Computed values

| formula | symmetry | method | V/N [Å³/atom] |
|---|---|---|---|
| Al2CuPSe2 | I-4m2 | r2SCAN meta-GGA | 21.2 |